Formula & Symmetry & Case & Functional & Frequency of the lowest Γ-point optical mode (negative values denote imaginary frequencies) [1/cm] \\
\hline
B₄N₂AsP & Pm, monoclinic & under 1.5 GPa & HSE06 & 171.0 \\
GaLi₃ & Fm-3m, cubic & under 3 GPa & PET-OMAD-S (machine-learned potential) & 238.3 \\